PET-OMat-S (machine-learned potential) predicts that a neutral Al vacancy in Al2AsBi [I-42d] (32-atom supercell, referenced to the pure elements) has a formation energy of 2.1 eV. rMS-RPBEl gives a Cu-on-Au substitution in Ti4AuC2As [P-6m2] (substituted fraction x = 1/4) (remark: doubtful: it includes the strain energy of another functional's geometry) a substitution energy of 1.0 eV.